First-principles data

Compound & Space group & Theory & Result \\
\hline
hexagonal TaMnGaC & P6$_{3}$mc, hexagonal & DFT (r2SCAN) & magnetic moment per atom 0.0 Bohr magnetons per atom \\
tetragonal ordered NiRh$_{2}$Ga$_{0.5}$Al$_{0.5}$ & P4/mmm, tetragonal & DFT (r2SCAN) & Bader partial charge averaged over Ni sites 0.27 e; Bader partial charge averaged over Rh sites -0.80 e; Bader partial charge averaged over Ga sites 0.61 e; Bader partial charge averaged over Al sites 2.02 e \\
tetragonal Li$_{4}$Rh$_{2}$TlIn & P-4m2, tetragonal & DFT (r2SCAN) & small-sphere absorption in water over the 400–700 nm range 28 μm²/μm³; small-sphere absorption in water over the 700–1350 nm range 4.8 μm²/μm³ \\
Ag5Au6Bi & Immm & DFT (r2SCAN) & real part of the dielectric constant at a wavelength of 633 nm -17; absorptive part ε$_{2}$ of the complex permittivity for 633 nm light 13 \\
VW6Mo5 & Immm & DFT (r2SCAN) & elastic modulus c$_{11}$ 469 GPa; elastic modulus c$_{12}$ 180 GPa; elastic modulus c$_{13}$ 225 GPa; elastic modulus c$_{22}$ 519 GPa; elastic modulus c$_{23}$ 178 GPa; elastic modulus c$_{33}$ 469 GPa \\
Gd3Bi2O8 & Cm & DFT (r2SCAN) & electron occupation of the 6p subshell per bismuth atom 1.3; barycentre of the filled part of the Bi 6p band referenced to the valence band edge E$_{v}$ -4.53 eV; electron occupation of the 2p subshell per oxygen atom 4.9; barycentre of the filled part of the O 2p band referenced to the valence band edge E$_{v}$ -2.95 eV \\
monoclinic KMnGa$_{2}$(PO$_{4}$)$_{3}$·2H$_{2}$O & C2/c, monoclinic & r2SCAN+U & CBM effective mass 0.48 m0 \\
monoclinic SbN$_{2}$Te$_{2}$ & C2/m, monoclinic & r2SCAN+rVV10 & Bader partial charge averaged over Sb sites 0.65 e; Bader partial charge averaged over N sites -0.02 e; Bader partial charge averaged over Te sites -0.31 e \\